NaAgF2 (C2/m), (100) surface, 5.4 Å film by SevenNet-l3i5 (machine-learned potential) => γ_surf 0.19 J m-2